Formula & Space group & Functional & Result \\
\hline
Y₄PTe₂S & P2/m & r2SCAN+rVV10 & DOS-weighted average of E − E_F over occupied Te 5p states -4.02 eV; occupation n_3p per S atom 4.6; DOS-weighted average of E − E_F over occupied S 3p states -5.47 eV \\
Y₄GaAsSe₂ & P2/m & r2SCAN meta-GGA & DOS-weighted average of E − E_F over occupied As 4s states -11.04 eV; occupation n_4p per As atom 4.0; DOS-weighted average of E − E_F over occupied As 4p states -2.90 eV; occupation n_4p per Se atom 4.7; DOS-weighted average of E − E_F over occupied Se 4p states -4.42 eV \\